Crystal	Symmetry	System	experimental value	Theory	Remark	Result
rock-salt ZrC	Fm-3m	-1% uniaxial strain along [111]	unstrained ZrC (Fm-3m): zone-centre TO phonon = 13 THz (zone-centre optical mode, TO and LO not distinguished)	r2SCAN	without LO-TO splitting	maximum zone-center phonon frequency (no LO-TO splitting) 414 cm^-1
FeMn2V3	P4/mmm	-	-	optB88-vdW+SOC	-	density of states N(E) averaged over approximately E_F ± 0.2 eV 0.846 states/eV per atom; largest single-site spin moment (m_max) 0.492 Bohr magnetons; magnitude of the largest atomic orbital magnetic moment 0.007 Bohr magnetons
CoNi	Fddd	-	-	r2SCAN	-	computed band gap E_g 0.0 eV
PtHgCl6	C2/m	+3% axial strain in the [001] direction	-	r2SCAN+D3(BJ)	-	softest optical mode frequency at q = 0 (negative if unstable) 46.01 cm^-1
PbPtF6	R-3	lattice fixed to that of PdPbF6	-	PBEsol	-	softest optical mode frequency at q = 0 (negative if unstable) 85.92 cm^-1; average ε_∞ 3.250; static refractive index n(0) averaged over directions 1.803
ErNaSe2	R-3m	-	-	PBEsol	-	computed band gap E_g 0.0 eV
Hg4SSe3	P3m1	lattice fixed to that of Cd4SSe3	-	HISS+SOC	-	computed band gap E_g 0.2 eV
SnHfO4	P2/c	-	-	HSE06+BSE	-	refractive index n at 589 nm with electron-hole interaction 2.040
Pb4CaSe2S3	C2/m	-	-	PBEsol	-	transverse sound velocity v_t of the polycrystalline aggregate 2.086 km s⁻¹; Debye temperature (elastic) 232.6 K
Pb4SrSe4S	Immm	-	-	PBEsol	-	cell volume per atom 28 Å³ per atom
AlMo2C MAX phase	-	-	-	TM	-	computed band gap E_g 0.0 eV
Ti2TaGe3	P2/m	-	-	LDA	-	density of states N(E) averaged over approximately E_F ± 0.2 eV 0.736 states/eV per atom
MgNi2In	P63/mmc	-	-	OFR2	-	cell volume per atom 15 Å³ per atom
BiNbO4	C2	on the lattice of BiVO4	-	HSE06+BSE	-	lowest direct exciton binding energy 0.663 eV; R(589 nm) 14.22 %; optical constant n at 589 nm 2.211
Ga5PAs3Sb	R3m	+2.25% axial strain in the [11-20] direction	-	r2SCAN	-	softest optical mode frequency at q = 0 (negative if unstable) 40.80 cm^-1
AlIn2Sc2N5	R-3m	-	-	HSE06	-	computed band gap E_g 2.6 eV